Al1 Zn1 (1 0 0) (P4/nmm, No. 129), 9.8 Å thick film by HSE06 (remark: doubtful) => work function 4.10 eV
Y3NiAl3Ge2 (P-62m), (10-10) surface, 17.9 Å film by r2SCAN => work function 3.03 eV
Sb1 Y2 (1 0 0) (P4/nmm, No. 129), 11.0 Å thick film by r2SCAN+SOC => work function 3.34 eV
C2 Hf4 N3 Zr1 (1 0 0) (C2/m, No. 12), 9.3 Å thick film by TM => work function 3.86 eV
Al5 Cu1 Y3 (10-10) (P-62m, No. 189), 12.0 Å thick film by r2SCAN => work function 3.37 eV
Ca2 Ir1 Sr1 (0 0 1) (Cmcm, No. 63), 4.6 Å thick film by PBEsol => work function 2.71 eV
Ir3 Ni1 (1 0 0) (I4/mmm, No. 139), 9.4 Å thick film by r2SCAN => work function 5.47 eV
Au2 Mo1 Pd2 (10-10) (P-3m1, No. 164), 7.2 Å thick film by HSE06 => work function 4.85 eV
Cu2 Si1 Te3 (0 1 0) (Cc, No. 9), 6.2 Å thick film by HSE06 (remark: doubtful) => work function 5.37 eV
Cr1 S5 Se1 Ta2 (Cm, No. 8), 2D sheet, 1-layer-thick film by rVV10 (remark: doubtful) => work function 5.88 eV
PdNiSn4 (P4/mmm), (101) surface, 11.0 Å film by r2SCAN => work function 4.36 eV
Cu2 Nb1 (11-20) (P6/mmm, No. 191), 4.2 Å thick film by r2SCAN => work function 4.62 eV
Al3 Ga2 Mg3 Pd1 (10-10) (P-62m, No. 189), 17.8 Å thick film by r2SCAN => work function 4.03 eV
Ag1 Cu2 Mg1 (1 0 0) (I-4m2, No. 119), 7.7 Å thick film by HSE06 => work function 3.93 eV
Ir2 Ti3 Zn3 (10-10) (P-62m, No. 189), 12.0 Å thick film by r2SCAN => work function 4.08 eV
Hf2 Te6 Ti1 (R-3, No. 148), 2D sheet, 1-layer-thick film by r2SCAN+D3(BJ)-ATM+SOC (remark: doubtful) => work function 4.81 eV